DFT results

With r2SCAN+rVV10, we obtain for NaGeAs (P63mc) a net moment of 0.00 μB/atom.